DFT results

Formula, Functional, Result
P63/mmc AuSn(0001) on Fm-3m Al(111), r2SCAN+rVV10, shortest distance across 2.48 Å
P63/mmc TaS2(0001) on I-42m Cu2HgGeS4(001), r2SCAN+rVV10, shortest distance across 2.25 Å; interface dipole 1.00 eV